{"formula": "Al3As2P", "sg": "P3m1, No. 156", "case": "uniaxial [1-100] strain of +2%", "xc": "PET-OMAD-S (machine-learned potential)", "mean κ_lat (T = 300 K) [W m-1 K-1]": 42.74, "κ_ph(300 K) perpendicular to the c axis [W m-1 K-1]": 47.81, "κ_L,c(300 K) [W m-1 K-1]": 32.58, "mean κ_lat of the monoisotopic crystal at T = 300 K [W m-1 K-1]": 42.74}